Calculated properties

ordered Sb<sub>2</sub>Se<sub>1.5</sub>Te<sub>1.5</sub> (space group Pm); PBE+D3(BJ); lattice parameter a 11.66 Å; lattice parameter b 4.104 Å; unit-cell parameter c 12.21 Å; density ρ 6.289 g/cm³; mean nearest-neighbor separation 2.774 Å; ∠(a, c) of the conventional cell 90.16 °
Li<sub>3</sub>InCo<sub>2</sub>O<sub>6</sub> (space group C2/m); DFT (r2SCAN); E<sub>mix</sub> (ref. LiCoO<sub>2</sub> and LiInO<sub>2</sub>, both R-3m) 57.41 meV atom⁻¹
CoNiCu (space group P3m1), (11-20) slab, thickness t = 3.7 Å; DFT-PBEsol; magnetic moment 0.84 μB/atom
ordered GaP<sub>0.5</sub>As<sub>0.25</sub>Sb<sub>0.25</sub> (space group R3m), (11-20) slab, thickness t = 10.2 Å; PBE+D3 (remark: doubtful: it includes the strain energy of another functional's geometry); surface formation energy 0.69 J m⁻²
TaSnS<sub>4</sub>, ultrathin sheet; DFT (r2SCAN); lattice parameter a 3.546 Å; lattice parameter b 6.481 Å; mean nearest-neighbor separation 2.490 Å; vertical height h between the lowest and highest atoms 2.849 Å; S–neighbour distance averaged over the 3 closest atoms 2.541 Å
Si<sub>5</sub>C<sub>3</sub>SnGe (space group Cm); AM05; electronic density of states near the Fermi level (within about 0.4 eV) 0.152 states/eV per atom
Ge<sub>4</sub>H, ultrathin sheet; PBE+D3(BJ); electron affinity 4.37 eV
ordered In<sub>0.5</sub>Ga<sub>0.5</sub>As (space group P3m1), (11-20) slab, thickness t = 10.3 Å; DFT-PBEsol; mean nearest-neighbor separation 2.486 Å; film thickness (nucleus to nucleus) 8.973 Å; separation of the closest pair of atoms 2.410 Å